low-density non-crystalline InGaZnO4 (mass density 4.75 g/cm³), Ga atom (bonded to 4 O; 3.50 Å from the defect) at interstitial H (charge -1; as H on metal; nearest metals Zn at 1.7 Å, In at 2.1 Å, Zn at 2.9 Å, In at 2.9 Å and Ga at 3.3 Å) | DFT-r2SCAN (remark: such values missed their lab check; a learned potential made the glass; usually not the lowest form at this charge) | NQCC C_Q for Ga-71: 7.8 MHz | asymmetry η_Q of the quadrupole coupling tensor: 0.76